Calculations on aqueous-phase Si–O bond cleavage by H2O, aided by NH3, in the SiO_xN_y model cluster Si(NH2)(OH)2-OSiH3 (associative pathway, 3 additional explicit waters, etchant concentration 1 mol/L) with LC-ωPBE-D3(BJ)/SMD//B3LYP-D4 (remark: this method missed its lab check) yield a G(reactant complex) − G(separated reactants) at 25 °C of 22.3 kJ/mol, a Gibbs free energy of the first transition state (Si-O bond formation and H transfer) relative to the separated reactants at 25 °C of 43.5 kJ/mol, a G_rel of the intermediate (adduct, 25 °C, separated reactants as reference) of 9.4 kJ/mol, a Gibbs energy of the Si–O cleavage transition state (TS2) at 25 °C measured from the reactants at infinite separation of 54.8 kJ/mol and a G(product complex) − G(separated reactants) at 25 °C of 25.1 kJ/mol.
Calculations on the aqueous cleavage of the Hf-O bond of Hf(OH)3-OHf(OH)3 (a cluster model of HfO2) by water (1 further explicit water, in pure water, hydrolysis) with PBE0-D3(BJ)/SMD//B3LYP-D4 (remark: this method missed its lab check; includes the metal's uptake of water; the metal may hold too few waters; forms with a further bridge, which can be much lower, were left out) yield a G(reactant complex) − G(separated reactants) at 25 °C of -23.3 kJ/mol, a relative Gibbs free energy of the Hf–O cleavage TS at 25 °C (separated reactants = 0) of 14.2 kJ/mol and a G(product complex) − G(separated reactants) at 25 °C of 8.5 kJ/mol.
With LC-ωPBE-D3(BJ)/SMD//B3LYP-D4, we obtain for the aqueous cleavage of the Ti-N bond of Ti(OOH)(OH)2-NHTi(OH)3 (a cluster model of titanium nitride in peroxide) by H3PO4 (microsolvated by 3 extra waters, 1 mol/L etchant, metal binds the entering ligand first) (remark: this method missed its lab check; includes the metal's uptake of water; the metal may hold too few waters; forms with a further bridge, which can be much lower, were left out) a G(reactant complex) − G(separated reactants) at 25 °C of -43.3 kJ/mol, a G(TS1) − G(separated reactants) for Ti–O formation at 25 °C of -16.8 kJ/mol, a Gibbs free energy change from the separated reactants to the bond-intact intermediate bearing a new non-water ligand on the metal center at 25 °C of -51.8 kJ/mol, a free energy of the second transition state (Ti–N bond breaking and hydrogen transfer) with respect to the isolated reactants at 25 °C of -12.7 kJ/mol and a G(product complex) − G(separated reactants) at 25 °C of -128.1 kJ/mol.
With DLPNO-CCSD(T)/CBS//B3LYP-D4 plus ωB97M-V/SMD solvation, we obtain for the aqueous cleavage of the Si-Sb bond of SiF3-SbH2 (a cluster model of antimony-doped silicon) by HF (associative pathway, 3 additional explicit waters, etchant concentration 1 mol/L) (remark: this method missed its lab check) a G(reactant complex) − G(separated reactants) at 25 °C of 36.5 kJ/mol, a Gibbs free energy of the first transition state (Si-F bond formation and H transfer) relative to the separated reactants at 25 °C of 44.0 kJ/mol, a ΔG(INT1, adduct) at 25 °C relative to separated reactants of 17.1 kJ/mol, a ΔG_TS2 relative to the free reactants (Si-O bond forming, T = 25 °C) of 59.9 kJ/mol, a G(INT2, adduct) − G(separated reactants) at 25 °C of 52.5 kJ/mol and a free-energy change from the separated reactants to the third transition state at 25 °C (breaking of the Si-Sb bond and transfer of 2 H) of 76.5 kJ/mol.
With PBE0-D3(BJ)/SMD//B3LYP-D4, we obtain for the aqueous cleavage of the Si-C bond of Si(OH)2-CH2 in the ring Si(OH)2CH2(SiH2CH2)2 (a cluster model of SiC or SiCO) by HF2⁻ (3 further explicit waters, etchant at 1 mol/L, associative path) (remark: this method missed its lab check) a G(reactant complex) − G(separated reactants) at 25 °C of 14.6 kJ/mol, a G(TS1) − G(separated reactants) for Si–F formation at 25 °C of 83.5 kJ/mol, a G_rel of the intermediate (adduct, 25 °C, separated reactants as reference) of 61.4 kJ/mol, a relative Gibbs energy of TS2 at 25 °C (Si-C cleavage and 3 H transfers, separated reactants = 0) of 153.8 kJ/mol and a G(product complex) − G(separated reactants) at 25 °C of -68.3 kJ/mol.
Calculations on the H2F3⁻-induced splitting of the Si–N bond of the water-solvated silicon nitride cluster Si(NH2)F2-N(SiH3)2 (associative pathway, 3 additional explicit waters, etchant concentration 1 mol/L) with LC-ωPBE-D3(BJ)/SMD//B3LYP-D4 (remark: this method missed its lab check) yield a G(reactant complex) − G(separated reactants) at 25 °C of 34.1 kJ/mol, a Gibbs free energy of the first transition state (Si-F bond formation and H transfer) relative to the separated reactants at 25 °C of 41.1 kJ/mol, a ΔG(INT1, adduct) at 25 °C relative to separated reactants of 0.4 kJ/mol, a G(INT2, adduct) − G(separated reactants) at 25 °C of -27.5 kJ/mol, a G(TS3) − ΣG(isolated reactants) for Si–F bond making with H transfer at 25 °C of -12.9 kJ/mol and a Gibbs energy of the third reaction intermediate (adduct) minus the summed Gibbs energies of the individual reactants at 25 °C of -64.4 kJ/mol.
With PBE0-D3(BJ)/SMD//B3LYP-D4, we obtain for the aqueous oxidation of the Ge-Si bond of GeH2F-SiH3 (a cluster model of SiGe) by peracetic acid (3 further explicit waters, etchant at 1 mol/L, multistep oxidation) (remark: this method missed its lab check) a G(reactant complex) − G(separated reactants) at 25 °C of 24.2 kJ/mol, a G(TS1) − G(separated reactants) for Si–O formation at 25 °C of 83.9 kJ/mol, a ΔG(INT) vs. separated reactants (bond intact, 25 °C) of 69.9 kJ/mol, a Gibbs energy of the second transition state relative to the separated reactants (Ge-O forms, Ge-Si breaks, O-O breaks and H transfer, 25 °C) of 78.0 kJ/mol and a G(product complex) − G(separated reactants) at 25 °C of -408.3 kJ/mol.
With LC-ωPBE-D3(BJ)/SMD//B3LYP-D4, we obtain for the aqueous reaction Zn(OH)(H2O)2-OIn(OH)2(H2O) + H3PO4 (Zn-O scission, cluster model of In, Ga, Zn or Sn oxide, e.g. IGZO, ITO) (microsolvated by 3 extra waters, 1 mol/L etchant, metal binds the entering ligand first) (remark: this method missed its lab check; includes the metal's uptake of water; the metal may hold too few waters; forms with a further bridge, which can be much lower, were left out) a G(reactant complex) − G(separated reactants) at 25 °C of -67.0 kJ/mol, a G(TS1) − G(separated reactants) for Zn–O formation at 25 °C of -57.1 kJ/mol and a free energy of the second transition state (Zn–O bond breaking and hydrogen transfer) with respect to the isolated reactants at 25 °C of -44.0 kJ/mol.
With ωB97M-V/SMD//B3LYP-D4, we obtain for the GeH2(SiH3)-SiH3 + HO2⁻ reaction in aqueous solution (Ge–Si bond oxidation, SiGe cluster model) (reactants plus 4 explicit H2O, etchant conc. 1 M, multistep oxidative route) (remark: this method missed its lab check) a G(reactant complex) − G(separated reactants) at 25 °C of 19.3 kJ/mol, a G(TS1) − G(separated reactants) for Si–O formation at 25 °C of 30.9 kJ/mol, a Gibbs free energy of the first intermediate (bond intact) relative to the separated reactants at 25 °C of 20.7 kJ/mol, a Gibbs energy of the Ge–Si cleavage transition state (TS2) at 25 °C measured from the reactants at infinite separation of 44.7 kJ/mol, a Gibbs free energy of the second intermediate (bond cleaved, nothing in its place) relative to the separated reactants at 25 °C of 15.9 kJ/mol and a Gibbs energy of the third transition state relative to the separated reactants (Ge-O forms, O-O breaks and H transfer, 25 °C) of 44.9 kJ/mol.
With r2SCAN-D4/SMD//B3LYP-D4, we obtain for the aqueous cleavage of the Si-O bond of SiF3-OH by H3PO4 with H3O⁺ (3 further explicit waters, etchant at 1 mol/L, its parts already together, associative path) (remark: this method missed its lab check) a G(reactant complex) − G(separated reactants) at 25 °C of 25.8 kJ/mol, a G(TS1) − G(separated reactants) for Si–O formation at 25 °C of 38.1 kJ/mol, a ΔG(INT1, adduct) at 25 °C relative to separated reactants of 13.7 kJ/mol, a TS2 free energy referenced to the free reactants (H-transfer step, T = 25 °C) of 37.2 kJ/mol, a G(INT2, adduct) − G(separated reactants) at 25 °C of 23.4 kJ/mol and a relative Gibbs energy of TS3 (Si-O scission and H transfer, 25 °C, separated reactants = 0) of 52.6 kJ/mol.
Calculations on the wet chemical oxidation of the Si-Ge bond in SiGe (cluster model SiH2(GeH3)-GeH3) by aqueous Br2 (extra explicit H2O: 3, etchant: 1 mol/L, mechanism: one-step oxidation) with PBE0-D3(BJ)/SMD//B3LYP-D4 (remark: this method missed its lab check) yield a G(reactant complex) − G(separated reactants) at 25 °C of 27.5 kJ/mol, a Gibbs energy of the transition state relative to the separated reactants (Si-O forms, Ge-Br forms, Si-Ge breaks, Br-Br breaks and H transfer, 25 °C) of 72.7 kJ/mol and a G(product complex) − G(separated reactants) at 25 °C of -233.0 kJ/mol.
With ωB97M-V/C-PCM//B3LYP-D4, we obtain for the wet chemical oxidation of the In-P bond in InP (cluster model In(OH)2(H2O)-PH2) by aqueous H2O2 (reactants plus 6 explicit H2O, etchant conc. 1 M, multistep oxidative route) (remark: this method missed its lab check; includes the metal's uptake of water; the metal may hold too few waters) a G(reactant complex) − G(separated reactants) at 25 °C of -39.9 kJ/mol, a Gibbs energy change at 25 °C on going from the separated reactants to transition state 1 (In-O formation accompanied by 2 H transfers) of -8.4 kJ/mol, a Gibbs free energy change from the separated reactants to the bond-intact intermediate bearing a new non-water ligand on the metal center at 25 °C of -32.1 kJ/mol and a G(product complex) − G(separated reactants) at 25 °C of -355.7 kJ/mol.
Calculations on Ge-Si bond breaking by F⁻(aq) in SiGe modeled as a GeH2F-SiH3 cluster (1 M etchant, +3 explicit H2O, direct reaction, no adduct formed) with r2SCAN-D4/SMD//B3LYP-D4 (remark: this method missed its lab check) yield a G(reactant complex) − G(separated reactants) at 25 °C of 34.4 kJ/mol, a Gibbs energy of the first transition state relative to the separated reactants (Ge-F forms, Ge-O forms and Ge-Si breaks, 25 °C) of 143.6 kJ/mol, a free energy at 25 °C of the bond-cleaved intermediate with a new group on the centre, relative to the isolated reactants of 129.5 kJ/mol, a TS2 free energy referenced to the free reactants (H-transfer step, T = 25 °C) of 122.1 kJ/mol and a G(product complex) − G(separated reactants) at 25 °C of -8.7 kJ/mol.
Calculations on the aqueous cleavage of the Si-C bond of Si(OH)2F-CH2SiH3 (a cluster model of SiC or SiCO) by two HF (3 further explicit waters, etchant at 1 mol/L, its parts already together, associative path) with ωB97M-V/SMD//B3LYP-D4 (remark: this method missed its lab check) yield a G(reactant complex) − G(separated reactants) at 25 °C of 23.3 kJ/mol, a G(TS1) − G(separated reactants) for Si–F formation at 25 °C of 52.5 kJ/mol, a ΔG(INT1, adduct) at 25 °C relative to separated reactants of 33.3 kJ/mol, a G(TS2) − G(separated reactants) at 25 °C (TS2: Si–F formation + 3 H transfers) of 98.7 kJ/mol, a G(INT2, adduct) − G(separated reactants) at 25 °C of 17.4 kJ/mol and a TS3 Gibbs energy relative to the separated reactants at 25 °C (Si-C breaks, H transfers) of 137.6 kJ/mol.
Calculations on the Si(OH)3-C6H5 cluster (modelling a low-k film, as deposited or after a plasma) undergoing Si-C bond cleavage by OH⁻ in water (associative pathway, 3 additional explicit waters, etchant concentration 1 mol/L) with r2SCAN-D4/SMD//B3LYP-D4 (remark: this method missed its lab check) yield a G(reactant complex) − G(separated reactants) at 25 °C of -16.8 kJ/mol, a G(TS1) − G(separated reactants) for Si–O formation at 25 °C of 34.3 kJ/mol, a G_rel of the intermediate (adduct, 25 °C, separated reactants as reference) of 20.4 kJ/mol, a G_rel(TS2) at 25 °C (Si–C bond rupture and H transfer, separated reactants = 0) of 101.8 kJ/mol and a G(product complex) − G(separated reactants) at 25 °C of -114.1 kJ/mol.
Calculations on silicon–hydrogen bond cleavage by the HF2⁻ ion in water for silicon modeled as a Si(SiH3)3-H cluster (associative pathway, 4 additional explicit waters, etchant concentration 1 mol/L) with r2SCAN-D4/SMD//B3LYP-D4 (remark: this method missed its lab check) yield a G(reactant complex) − G(separated reactants) at 25 °C of 30.3 kJ/mol, a Gibbs energy change at 25 °C on going from the separated reactants to transition state 1 (Si-F formation accompanied by 2 H transfers) of 68.5 kJ/mol, a G_rel of the intermediate (adduct, 25 °C, separated reactants as reference) of 64.7 kJ/mol, a Gibbs free energy ΔG at 25 °C of the second transition state, in which the Si–H bond breaks and hydrogen is transferred, referenced to infinitely separated reactants of 82.7 kJ/mol and a G(product complex) − G(separated reactants) at 25 °C of -20.4 kJ/mol.
With r2SCAN-D4/SMD//B3LYP-D4, we obtain for the aqueous oxidation of the Si-Ge bond of Si(GeH3)(OH)F-GeH3 (a cluster model of SiGe) by HO2⁻ (3 further explicit waters, etchant at 1 mol/L, multistep oxidation) (remark: this method missed its lab check) a G(reactant complex) − G(separated reactants) at 25 °C of -28.7 kJ/mol, a Gibbs energy change at 25 °C on going from the separated reactants to transition state 1 (Si-O formation accompanied by 2 H transfers) of 11.9 kJ/mol, a ΔG(INT1, adduct) at 25 °C relative to separated reactants of -24.8 kJ/mol, a Gibbs energy of the Si–Ge cleavage transition state (TS2) at 25 °C measured from the reactants at infinite separation of -13.0 kJ/mol, a ΔG of the second intermediate vs. separated reactants (bond broken, new group bound to the center, 25 °C) of -38.1 kJ/mol and a Gibbs energy of the third transition state relative to the separated reactants (Ge-O forms, O-O breaks and H transfer, 25 °C) of -21.5 kJ/mol.
Calculations on the GeH2(OH)-SiH3 + ClO⁻ reaction in aqueous solution (Ge–Si bond oxidation, SiGe cluster model) (reactants plus 3 explicit H2O, etchant conc. 1 M, multistep oxidative route) with LC-ωPBE-D3(BJ)/SMD//B3LYP-D4 (remark: this method missed its lab check) yield a G(reactant complex) − G(separated reactants) at 25 °C of 24.7 kJ/mol, a G_rel of the intermediate (adduct, 25 °C, separated reactants as reference) of 40.0 kJ/mol, a free-energy barrier height of TS2 vs. free reactants (Si–O made, Ge–Si and O–Cl broken), 25 °C of 52.6 kJ/mol and a G(product complex) − G(separated reactants) at 25 °C of -403.7 kJ/mol.
With r2SCAN-D4/SMD//B3LYP-D4, we obtain for Ge-Si bond breaking by F⁻(aq) in SiGe modeled as a GeH2(SiH3)-SiH3 cluster (1 M etchant, +2 explicit H2O, direct reaction, no adduct formed) (remark: this method missed its lab check) a G(reactant complex) − G(separated reactants) at 25 °C of 34.2 kJ/mol, a Gibbs energy of the first transition state relative to the separated reactants (Ge-F forms, Ge-O forms and Ge-Si breaks, 25 °C) of 159.0 kJ/mol, a free energy at 25 °C of the bond-cleaved intermediate with a new group on the centre, relative to the isolated reactants of 152.5 kJ/mol, a TS2 free energy referenced to the free reactants (H-transfer step, T = 25 °C) of 144.7 kJ/mol and a G(product complex) − G(separated reactants) at 25 °C of 46.6 kJ/mol.
With ωB97M-V/SMD//B3LYP-D4, we obtain for Ge-H oxidation of Ge(GeH3)F2-H (Ge cluster model) by CH3COOOH(aq) (reactants plus 3 explicit H2O, etchant conc. 1 M, multistep oxidative route) (remark: this method missed its lab check) a G(reactant complex) − G(separated reactants) at 25 °C of 23.3 kJ/mol, a G_rel of the intermediate (adduct, 25 °C, separated reactants as reference) of 42.7 kJ/mol and a G(product complex) − G(separated reactants) at 25 °C of -368.3 kJ/mol.
With PBE0-D3(BJ)/SMD//B3LYP-D4, we obtain for the breaking of the W-O bond in a cluster model of WO3, WO2(OH)-OWO2OH, on reaction with H3PO4 in the aqueous phase (microsolvated by 2 extra waters, 1 mol/L etchant, metal binds the entering ligand first) (remark: this method missed its lab check; includes the metal's uptake of water; the metal may hold too few waters; forms with a further bridge, which can be much lower, were left out) a G(reactant complex) − G(separated reactants) at 25 °C of -26.2 kJ/mol, a G(TS1) − G(separated reactants) for W–O formation at 25 °C of -22.2 kJ/mol, a Gibbs free energy change from the separated reactants to the bond-intact intermediate bearing a new non-water ligand on the metal center at 25 °C of -27.4 kJ/mol, a Gibbs energy of the W–O cleavage transition state (TS2) at 25 °C measured from the reactants at infinite separation of -2.4 kJ/mol and a G(product complex) − G(separated reactants) at 25 °C of -16.0 kJ/mol.
With PBE0-D3(BJ)/SMD//B3LYP-D4, we obtain for the aqueous cleavage of the Ge-Si bond of GeH(OH)2-SiH3 (a cluster model of SiGe) by water (helped by H3PO4) (3 further explicit waters, etchant at 1 mol/L, direct path with no adduct) (remark: this method missed its lab check) a G(reactant complex) − G(separated reactants) at 25 °C of 2.4 kJ/mol, a G_rel(TS1) for Ge-O formation, Ge-Si scission and H transfer (T = 25 °C, separated reactants = 0) of 151.6 kJ/mol, a free energy at 25 °C of the bond-cleaved intermediate with a new group on the centre, relative to the isolated reactants of 137.8 kJ/mol, a ΔG(TS2, 2 H transfers) vs. separated reactants at 25 °C of 151.1 kJ/mol and a G(product complex) − G(separated reactants) at 25 °C of -6.8 kJ/mol.
Calculations on aqueous Si–H hydrolysis on silicon with H3PO4 as promoter (cluster model: Si(SiH3)(OH)2-H) (associative pathway, 3 additional explicit waters, etchant concentration 1 mol/L) with ωB97M-V/SMD//B3LYP-D4 (remark: this method missed its lab check) yield a G(reactant complex) − G(separated reactants) at 25 °C of 15.9 kJ/mol, a G_rel of the intermediate (adduct, 25 °C, separated reactants as reference) of 86.0 kJ/mol, a Gibbs free energy ΔG at 25 °C of the second transition state, in which the Si–H bond breaks and hydrogen is transferred, referenced to infinitely separated reactants of 94.5 kJ/mol and a G(product complex) − G(separated reactants) at 25 °C of -68.6 kJ/mol.
Calculations on Ga–N bond cleavage in Ga(OH)2(H2O)-NHGa(OH)2(H2O) (a cluster model of GaN) by HF together with H3O⁺ in aqueous solution (3 extra explicit H2O, [preassociated etchant] = 1 M, via initial coordination of the entering group to the metal) with ωB97M-V/SMD//B3LYP-D4 (remark: this method missed its lab check; includes the metal's uptake of water; the metal may hold too few waters; forms with a further bridge, which can be much lower, were left out) yield a G(reactant complex) − G(separated reactants) at 25 °C of -57.4 kJ/mol, a G(TS1) − G(separated reactants) for Ga–F formation at 25 °C of -25.0 kJ/mol, a Gibbs free energy change from the separated reactants to the bond-intact intermediate bearing a new non-water ligand on the metal center at 25 °C of -75.1 kJ/mol and a G(product complex) − G(separated reactants) at 25 °C of -90.2 kJ/mol.